Simulation summary

According to rev-vdW-DF2, the band of the O-H stretch of hydrogen-bonded OH bonded to Si (the 2nd highest in wavenumber of 3 such; one mode per cell) at the reacting site after the step O-H* + SiMe2(NMe2)2 → O-SiMe(NMe2)2* + CH4 on amorphous SiO₂ slab bearing 4.1 OH per square nanometer of surface (simulation cell of 1.5 nm²) (remark: not checked against measurements; one small patch, and a learned potential made the glass; the product may have lower forms) has an IR band intensity per simulation cell (electric field along the surface normal) of 0.1 km/mol. At the r2SCAN+rVV10 level, Al-doped rutile TiO₂ with 2 Al replacing Ti and 1 O vacancy per 8 formula units (film orientation: (001), biaxial strain: 0%, space group: Cm, configuration: lowest in energy found) (remark: not checked against measurements) shows an effective number of nearest neighbors around Ti of 5.4, a greatest distance of any Ti atom from its ideal site of 0.44 Å and a greatest distance of any O atom from its ideal site of 0.28 Å. At the r2SCAN+rVV10//rev-vdW-DF2 level, the reaction Ir(MeCp)(chd)(g) → Ir(s) + 33/4 C(s) + 15/4 CH4(g) (chd: 1,3-cyclohexadiene) (remark: this method missed its lab check, putting depositions too far uphill) shows an electronic energy of reaction of -5.63 eV, a Gibbs free energy of reaction at 200 °C and 1 bar partial pressure of each gas of -7.41 eV, a Gibbs free energy of reaction at 300 °C and 1 bar partial pressure of each gas of -7.73 eV and a Gibbs free energy of reaction at 400 °C and 1 bar partial pressure of each gas of -8.05 eV. At the HISS level, an O vacancy near the interface of amorphous SiO2 on amorphous InGaZnO4 (1.6 Å into the amorphous SiO2 from interface 1) (remark: one site in one model; shallow levels aren't counted) shows a charge state stable throughout the band gap of amorphous InGaZnO₄ of 2 e. According to rev-vdW-DF2, the decomposition of surface-bound MoOI₂ to surface-bound MoOI and iodine adatom on Mo(111) (remark: this method puts whole depositions too far uphill; a bond is so stretched that an adsorbate may be little more than its pieces) has a reaction energy at infinite separation of the adsorbed species of -0.19 eV. At the scalar-relativistic r2SCAN level, an isolated system of one neutral sodium atom and one neutral bismuth atom (best candidate found for the electronic ground state) shows a HOMO level at 1.2 Å separation of -4.74 eV, a HOMO level at 1.3 Å separation of -4.57 eV, a HOMO level at 1.4 Å separation of -4.44 eV, a HOMO level at 1.5 Å separation of -4.34 eV, a HOMO level at 1.6 Å separation of -4.27 eV and a HOMO level at 1.8 Å separation of -3.94 eV. At the r2SCAN+rVV10 level, the reaction B-O + HF → B-F + H-O of one molecule with one B-O bond in borosilicate glass with a 4:15 molar ratio of boron to silicon (model composition Si₃₀B₈O₇₂) (single site chosen for a low-energy product: bond length 1.38 Å, B under attack with 3 O neighbors, departing O with 2 B neighbors and a bond angle of 130°) (remark: this method missed its lab check on reaction energies; the glass is a bond-switching model) shows a reaction free energy (25 °C, 1 bar of each gas) of -0.54 eV, a reaction free energy (400 °C, 1 bar of each gas) of 0.00 eV and a reaction free energy (900 °C, 1 bar of each gas) of 0.68 eV. At the HISS level, a vacant O site near the interface of orthorhombic-phase Hf₀.₅Zr₀.₅O₂(100) on amorphous SiO₂ (0.3 Å into the orthorhombic Hf0.5Zr0.5O2 from interface 1, total charge 0, reaction: the O vacancy + H2 → 2 H on its cations) (remark: one path at one site in one model; the bonds that change differ from those named; the reactants have a lower arrangement; not checked against measurements) shows a forward reaction barrier of 0.94 eV and an energy of the final state relative to the initial state of -0.89 eV. At the r2SCAN+rVV10 level, an isolated slab with 3 metal-atom layers built from bulk P21/c HfO₂ in the (010) orientation (nothing adsorbed on either face) (remark: not checked against measurements; it may have no barrier to the lower form; only metastable) shows an effective coordination number in cation layer 1 from the surface, averaged over both faces of 4.7 and an effective coordination number in cation layer 2 from the surface, averaged over both faces of 6.7. According to binary-encounter-Bethe (BEB) theory on Hartree-Fock orbitals with an ωB97M-V threshold, gaseous IMe (name: 1,3-dimethylimidazol-2-ylidene) (remark: not checked against measurements) has a total electron-impact ionization cross section at 70 eV of 15.1 Å², a total electron-impact ionization cross section at 100 eV of 14.8 Å², a total electron-impact ionization cross section at 200 eV of 11.9 Å², a total electron-impact ionization cross section at 500 eV of 7.03 Å² and a total electron-impact ionization cross section at 1000 eV of 4.28 Å². At the r2SCAN on HSE06 geometries level, Al on Ga's site next to a vacancy of Zn in InGaZnO4 (P2/m) (Ga and Zn ordered in rows, charge -1, spin 1/2, about C1 symmetry, nucleus: O with 3 In at 2.09 to 2.10 Å, 3.07 Å from the atom with the most spin) (remark: this charge is never the stable one) shows a ¹⁷O quadrupole coupling constant of 2.78 MHz and a Voronoi atomic spin population ρ of 0.075 electrons. According to r2SCAN+rVV10, a shorted capacitor of tetragonal (P4mm) PbTiO3 (001) between V(001) electrodes (16 cation planes thick, ending in TiO2 below and PbO above, bcc V strained to fit the film, abrupt single-domain model, at the top electrode) (remark: this method missed its lab check; the electrode is strained by up to 7.9%; carriers spilled into the film in r2SCAN+rVV10, so barriers and fields reflect a pinned band edge, not the interface; sensitive to the k-mesh; includes any change in the interface's bonding) has a change in electron Schottky barrier height on polarization reversal (P away from minus toward the electrode) of -0.06 eV, a change in electron barrier height on polarisation reversal (away from the electrode minus towards it, rescaled to a thick film) of -0.06 eV and a λ_eff of -0.003 Å.